compound, space group, functional, formation energy from the elements [eV atom⁻¹], measured
Y3RuO, Pnma, DFT-r2SCAN, -1.49, -
AlGe2As, "Pmn21, no. 31", r2SCANh, -0.29, -
CdGeN2, "I-42d, no. 122", DFT-HSE06, 0.02, -
Ba2Zn5O7, "Pmn21, no. 31", DFT-r2SCAN, -1.96, -
LiBaIrF6, "P-31c, no. 163", DFT-r2SCAN, -2.80, -
Sc6C2O2N, "C2/m, no. 12", DFT-r2SCAN, -1.97, -
LiPt3O6, "Cmmm, no. 65", DFT-r2SCAN, -0.87, -
MnCo2As, "Fm-3m, no. 225", DFT-r2SCAN, -0.19, -
CuAl5O8, "F-43m, no. 216", DFT-r2SCAN, -2.92, -
Cu3GaTe4, I-42m, r2SCAN+rVV10, -0.19, -
MoGeAs, "Cm, no. 8", DFT-HSE06, -0.23, -
ZnGa2SiN4, "I-4, no. 82", DFT-HSE06, -0.68, -
LaCr3O6, "C2/m, no. 12", r2SCAN+U, -2.74, -
Lu3Ga2Al3O12 garnet, -, DFT-r2SCAN, -3.24, -
CaV2O4, Fddd, r2SCAN+U, -2.73, -
CaPt2B, P6222, r2SCAN+rVV10, -0.84, -
Rb4Sr3Bi(CO3)4SF3, "Pmm2, no. 25", rev-vdW-DF2, -2.23, -
VFeB3, Cmcm, DFT-r2SCAN, -0.57, -
TmTh2Pt2AgSn3, Imm2, r2SCAN+rVV10, -0.96, -
Sc2Mg3Ni2Cu3Sb5, "Imm2, no. 44", DFT-r2SCAN, -0.58, -
In2Ga2AsP3, "C2, no. 5", DFT-r2SCAN, -0.43, -
CsSr2I5, "P21/c, no. 14", DFT-HSE06, -1.85, -
Pa2ReC2, I4/mmm, DFT-r2SCAN, -0.38, -
MgMnTi3O8, "Pmn21, no. 31", r2SCAN+U, -3.04, -
Nb3Sb2Te5, "I-43m, no. 217", r2SCAN+rVV10, -0.50, -
ScRe2C2, "R-3m, no. 166", DFT-r2SCAN, -0.24, -
Ba7HfTi6O21, R3, DFT-r2SCAN, -3.44, -
GeSe2, "R-3m, no. 166", rev-vdW-DF2, -0.12, "GeSe2 (phase not stated): formation enthalpy -93.2 kJ/mol (single crystal, 298.15 K, mean of two discrepant calorimetric methods, uncertainty 12 kJ/mol, fluorine combustion)"
K2NaAl3Sn15, "P1, no. 1", r2SCAN+rVV10, -0.10, -
AsPo2, "P21/c, no. 14", r2SCAN+rVV10, 0.10, -
SOF2, P212121, optB86b-vdW, -1.59, -
V2MoC3, "P63/mmc, no. 194", DFT-r2SCAN, -0.42, -